Calculated properties

zero-bias MIM junction of FE Hf$_{0.5}$Zr$_{0.5}$O$_2$(111) (Pca2_1) with Ru(0001) on both sides, 6 cation planes thick, ordered alloy, hcp Ru strained to fit the film, abrupt single-domain model, polarization counted from cubic fluorite, with 1/2 O added and 1/2 H added for each outermost cation at its top interface, polarized toward the top interface, at the interface that the polarization points toward; r²SCAN+rVV10 (remark: not checked against measurements; the film became distorted at an interface; the film reconstructed here); greatest height of the film's O beyond its outermost cations: 1.24 Å
wurtzite Al$_{0.67}$Sc$_{0.33}$N(0001) capacitor with short-circuited Al(111) electrodes, 8 cation planes thick, ordered alloy with zigzag chains of the rarer cation, fcc Al strained to fit the film, abrupt single-domain model, with 1/3 N removed and 1/3 O added for each outermost cation at its top interface, polarized away from the top interface, at the interface that the polarization points away from; r²SCAN+rVV10 (remark: not checked against measurements); greatest height of the film's O beyond its outermost cations: -0.04 Å